Compound & Space group & Method & Result \\
\hline
Cu2ZnSiTeSe3 & Cm & r2SCAN meta-GGA & E_f -0.4 eV/atom \\
half-Heusler MgPtSn & - & r2SCAN meta-GGA & relative energy of the PbFCl-type structure 171 meV per atom \\